Simulation summary

## LaCuSnS3 [No. 62]
DFT-r2SCAN results
calculated least direct gap with spin-orbit coupling: 1.08 eV

## SrLaCuTe3 [No. 11]
r2SCAN+rVV10 results
calculated least direct gap with spin-orbit coupling: 0.56 eV